Calculated properties

## 4H-SiC, point defect F_C, 4H polytype, charge +1, Cs symmetry, atom: the defect's F, with 2 Si as neighbours
r2SCAN results
largest eigenvalue of the on-site force-constant matrix (all other atoms held fixed): 10.4 eV/Å²
middle eigenvalue of the on-site force-constant matrix with all other atoms held fixed: 7.81 eV/Å²
lowest eigenvalue of the single-atom Hessian (all other atoms frozen): 4.48 eV/Å²

## diamond cubic Si (Fd-3m), interstitial H next to interstitial O, charge -1, Cs symmetry, atom: the defect's H, with 1 Si as neighbours
r2SCAN results
largest eigenvalue of the on-site force-constant matrix (all other atoms held fixed): 6.90 eV/Å²
middle eigenvalue of the on-site force-constant matrix with all other atoms held fixed: 2.45 eV/Å²
lowest eigenvalue of the single-atom Hessian (all other atoms frozen): 2.23 eV/Å²
ΔZPE (H − D, harmonic approximation): 53 meV